Crystal  Symmetry  Functional  Volume after relaxation with a machine learning potential [Å^3/atom]  Formation energy from a machine learning potential at its own optimized geometries [eV atom⁻¹]  ΔE_MLIP vs. competing phases (all phases MLIP-relaxed) [meV/atom]
Rb2BaPb2UO9  P-3m1  the learned potential PET-OMATPES, at its own relaxed structure and not DFT's  15.79  -2.168  15